Calculated properties

According to GGA-PBEsol, tetragonal MoSi2(110) ∥ Ti(0001) coincidence interface with P on an Si site (one solute atom per 0.71 nm², matched at 4:9 surface cells, rotated by 0.1°, Ti strained by 2.8% and 2.5%) (remark: not checked against measurements; an idealized interface, with no sites tried inside the Ti; a lower structure may exist; a lower, rearranged form isn't counted) has a segregation energy from a substitutional site in bulk MoSi2 (negative if bound) (most stable site) of -0.79 eV.